Simulation summary

α-Al2O3 (space group R-3c), Tc on Al's site, charge +1, spin 3/2, about C3 symmetry, nucleus: Al with 6 O at 1.85 to 1.98 Å, 3.52 Å from the atom with the most spin, mean of 3 alike
functional: r2SCAN on HSE06 geometries
remark: the isotropic part lacks core polarization
isotropic ²⁷Al HFCC: 2.73 MHz
b(²⁷Al) = (A∥ − A_iso)/2: 0.62 MHz